* amorphous In-Ga-Zn oxide (In:Ga:Zn = 1:4:1), H atom (neighbours Ga at 1.58 Å (which has 3 O), In at 2.41 Å (5 O); nearest O at 2.76 and 2.78 Å) at an O vacancy holding one H (charge +1; as H on metal; the missing O was bonded to 1 In, 2 Ga and 1 Zn; nearest metals Ga at 1.8 Å, In at 2.3 Å, Ga at 2.8 Å, Zn at 2.9 Å and Zn at 3.2 Å): HSE06 on r²SCAN geometries (remark: such values missed their lab check, which had only other elements; a learned potential made the glass) ²H NMR quadrupolar coupling parameter C_Q 0.069 MHz, asymmetry parameter η of the electric field gradient tensor 0.17
* amorphous phase of In-Ga-Zn-O with 1:2:1 cation stoichiometry, H atom (neighbours Ga at 1.64 Å (which has 3 O), In at 2.35 Å (4 O); nearest O at 2.76 and 2.80 Å) at an O vacancy holding one H (charge +1; as H on metal; the missing O was bonded to 2 In and 1 Ga; nearest metals Ga at 1.9 Å, In at 2.3 Å, In at 2.3 Å, Zn at 3.0 Å and In at 3.7 Å): r²SCAN (remark: such values missed their lab check, which had only other elements; a learned potential made the glass) ²H NMR quadrupolar coupling parameter C_Q 0.059 MHz, asymmetry parameter η of the electric field gradient tensor 0.29
* amorphous phase of In-Ga-Zn-O with 10:1:1 cation stoichiometry, H atom (neighbours Ga at 1.62 Å (which has 4 O), In at 2.17 Å (5 O); nearest O at 2.62 and 2.71 Å) at an O vacancy holding two H (charge 0; as two H on metals; the missing O was bonded to 3 In and 1 Ga; nearest metals Ga at 1.8 Å, In at 2.3 Å, In at 2.4 Å, In at 2.5 Å and In at 3.6 Å): LAK on r²SCAN geometries (remark: such values missed their lab check, which had only other elements; a learned potential made the glass; includes a lasting rearrangement of the glass) ²H NMR quadrupolar coupling parameter C_Q 0.073 MHz, asymmetry parameter η of the electric field gradient tensor 0.08
* non-crystalline Ga-Zn oxide of metal composition Ga:Zn = 1:2, H atom (of a hydroxyl; nearest O at 0.974 and 2.00 Å; its O has Ga at 1.94 Å (which has 3 O), Ga at 1.99 Å (5 O)) at interstitial H (charge -1; as a hydroxyl; nearest metals Ga at 2.3 Å, Ga at 2.5 Å, Ga at 2.5 Å, Zn at 3.0 Å and Zn at 3.5 Å): HSE06 on r²SCAN geometries (remark: such values missed their lab check, which had only other elements; a learned potential made the glass; metals trap two of the electrons, and in HSE06 such forms are almost never as stable as charge +1) ²H NMR quadrupolar coupling parameter C_Q 0.267 MHz, asymmetry parameter η of the electric field gradient tensor 0.10